Simulation summary

Formula; Symmetry; Case; Functional; Remark; Defect formation enthalpy ΔH_f [eV]
indium gallium nitride (InGa₂N₃); P6₃mc; neutral In monovacancy, 36 atoms per supercell, pure elements as reference; DFT-PBE; -; 5.42
zirconium tungsten nitride (ZrWN₂); P6̄m2; neutral N monovacancy (next to 3 W and 2 Zr), 32 atoms per supercell, pure elements as reference; PET-MAD-S 1.6 (machine-learned potential); -; 1.57
zirconium tungsten molybdenum sulfide (Zr₂WMoS₈); P3m1; neutral S monovacancy (site 4 of 8), 36 atoms per supercell, pure elements as reference; PBE+D3(BJ); -; 4.02
BN; P-6m2; neutral N vacancy (site 1 of 2), 36-atom cell, B-rich; r2SCAN+rVV10; -; 5.49
intermetallic LuThAl₆; P6̄m2; neutral interstitial C, 24 atoms per supercell, pure elements as reference; DFT (LDA); doubtful: it includes the strain energy of another functional's geometry; 1.05
WMo3Se8; P-6m2; neutral Se vacancy (site 4 of 4), 48-atom cell, from the pure elements; PBE+D3(BJ); -; 3.17
indium gallium aluminum nitride (InGaAlN₃); P3m1; neutral In monovacancy (site 2 of 2), 36 atoms per supercell, pure elements as reference; DFT-PBE; -; 5.36
potassium molybdenum oxide (K₂MoO₄); Fd3̄m; neutral interstitial O, 28 atoms per supercell, pure elements as reference; MS2; doubtful: it includes the strain energy of another functional's geometry; 0.80
Hf3Zr4Sn; Pmm2; neutral Zr-on-Hf antisite (site 3 of 3), 32-atom cell, from the pure elements; WC; doubtful: it includes the strain energy of another functional's geometry; 0.00
Al₂SbP; P4̄m2; neutral P monovacancy, 32 atoms per supercell, pure elements as reference; DFT-PBE; -; 3.65
In₄P₂AsSb; R3m; neutral P monovacancy (site 2 of 2), 32 atoms per supercell, pure elements as reference; PET-OMat-S (machine-learned potential); -; 2.02
intermetallic WMoRu₆; P6̄m2; neutral Ru monovacancy (site 2 of 2), 24 atoms per supercell, pure elements as reference; PET-OMAD-S (machine-learned potential); -; 2.94
lead zirconium titanium oxide (Pb₂ZrTiO₆); Pmm2; neutral antisite Zr on the Pb sublattice, 30 atoms per supercell, pure elements as reference; DFT-PBEsol; doubtful: it includes the strain energy of another functional's geometry; -2.01
KLaTi2O6; P4/mmm; neutral La vacancy, 40-atom cell, from the pure elements; DFT-PBE; doubtful: it includes the strain energy of another functional's geometry; 12.08
WSeTe; Cm; neutral interstitial Cu, 24 atoms per supercell, pure elements as reference; r2SCAN+rVV10; doubtful: it includes the strain energy of another functional's geometry; 1.60
InSbNi₂O₆; R3; neutral antisite Sb on the In sublattice, 40 atoms per supercell, pure elements as reference; DFT-PBE; not the ground state; 1.44